DFT results

r2SCAN meta-GGA run on CaYPt in C2/m finished: interband ε2 (0.5 eV) = 42, interband ε2 (0.75 eV) = 44, interband ε2 (1 eV) = 27, interband ε2 (1.25 eV) = 21, interband ε2 (1.5 eV) = 18, interband ε2 (2 eV) = 13
r2SCAN meta-GGA run on Cu9Ag in Pmmm finished: colour CIELAB (L*) = 85, colour CIELAB (a*) = 1, colour CIELAB (b*) = 8, colour CIELAB (C*) = 8